r2SCAN with semicore states run on amorphous oxide of In and Ga in the atomic ratio 2:1, Ga atom (bonded to 4 O at 1.80 to 1.89 Å) (the lower in coupling of 2 such), defect-free, quenched sample 1 (remark: such values missed their lab check; a learned potential made the glass; the sign means little, as η is near 1) finished: quadrupole interaction constant C_Q of the ⁷¹Ga nucleus = 19.8 MHz
LAK on r2SCAN geometries run on amorphous indium gallium zinc oxide with an atomic ratio of In:Ga:Zn = 2:2:1, Ga atom (with a share of the trapped electrons; neighbours O at 1.83, 1.93 and 2.08 Å; nearest metal In at 2.61 Å; 4.43 Å from the defect) at interstitial H (charge -1; as a hydroxyl; nearest metals Ga at 2.3 Å, In at 2.6 Å, In at 2.7 Å, Ga at 2.7 Å and In at 2.9 Å) (remark: such values missed their lab check; a learned potential made the glass; the structure isn't a minimum in HSE06; metals trap two of the electrons, and in HSE06 such forms are almost never as stable as charge +1; the sign means little, as η is near 1) finished: quadrupole interaction constant C_Q of the ⁷¹Ga nucleus = 32.7 MHz, asymmetry ηQ of the quadrupole coupling tensor = 0.95